First-principles data

formula	space group	functional	volume [Å³ per atom]
S2 Se3 Te1 Zn6	Cm	PET-OMat-S (machine-learned potential)	23.3